DFT results

the reaction AlHF* → AlH* + F* on Al/Rh-terminated RhAl(110) by rev-vdW-DF2 → Al-F bond length in the transition state (breaking bond) 2.59 Å, TS imaginary mode frequency with a frozen slab (absolute value) 126 cm⁻¹, q_ads(TS), net Bader charge 0.14 e, change in forward activation energy on including zero-point energy -0.01 eV
elementary step AlH2F* → AlH2* + F* on the Al-terminated (110) surface of γ-TiAl by rev-vdW-DF2 → Al-F bond length in the transition state (breaking bond) 2.48 Å, TS imaginary mode frequency with a frozen slab (absolute value) 81 cm⁻¹, q_ads(TS), net Bader charge -1.38 e, change in forward activation energy on including zero-point energy -0.06 eV
AlFI2* → AlI2* + F* on the Al-terminated Al3Ta(110) surface by rev-vdW-DF2 → Al-F bond length in the transition state (breaking bond) 2.57 Å, TS imaginary mode frequency with a frozen slab (absolute value) 98 cm⁻¹, q_ads(TS), net Bader charge -1.26 e, change in forward activation energy on including zero-point energy -0.02 eV
the reaction AlHF* → AlH* + F* on Al/Ir-terminated IrAl(110) by rev-vdW-DF2 → Al-F bond length in the transition state (breaking bond) 2.49 Å, TS imaginary mode frequency with a frozen slab (absolute value) 144 cm⁻¹, q_ads(TS), net Bader charge 0.32 e, change in forward activation energy on including zero-point energy -0.03 eV